Simulation summary

an isolated pair of neutral Zn and I atoms, lowest electronic state found, relative to the separate atoms; scalar-relativistic LDA (remark: not checked against measurements); energy relative to the separated atoms at R = 0.7 Å 746.1 eV; energy relative to the separated atoms at R = 0.8 Å 452.0 eV; energy relative to the separated atoms at R = 0.9 Å 273.8 eV; energy relative to the separated atoms at R = 1 Å 167.6 eV; energy relative to the separated atoms at R = 1.1 Å 104.7 eV; energy relative to the separated atoms at R = 1.2 Å 66.61 eV
isolated He⁰–B⁰ atom pair, lowest electronic state found, relative to the separated-atom limit; scalar-relativistic ωB97M-V (remark: not checked against measurements); energy relative to the separated atoms at R = 0.05 Å 2222.9 eV; energy relative to the separated atoms at R = 0.07 Å 1445.2 eV; energy relative to the separated atoms at R = 0.1 Å 892.0 eV; energy relative to the separated atoms at R = 0.125 Å 650.0 eV; energy relative to the separated atoms at R = 0.15 Å 496.9 eV; energy relative to the separated atoms at R = 0.2 Å 317.5 eV
isolated B⁰–Sc⁰ atom pair, lowest electronic state found, relative to the separated-atom limit; scalar-relativistic Hartree-Fock (remark: not checked against measurements); energy relative to the separated atoms at R = 1.4 Å 5.764 eV; energy relative to the separated atoms at R = 1.5 Å 3.671 eV; energy relative to the separated atoms at R = 1.6 Å 2.118 eV; energy relative to the separated atoms at R = 1.8 Å 0.190 eV
isolated Fe⁰–Se⁰ atom pair, lowest electronic state found, relative to the separated-atom limit; scalar-relativistic r2SCAN (remark: not checked against measurements); energy relative to the separated atoms at R = 1.2 Å 38.35 eV; energy relative to the separated atoms at R = 1.3 Å 23.09 eV; energy relative to the separated atoms at R = 1.4 Å 13.20 eV; energy relative to the separated atoms at R = 1.5 Å 6.682 eV; energy relative to the separated atoms at R = 1.6 Å 2.445 eV; energy relative to the separated atoms at R = 1.8 Å -1.894 eV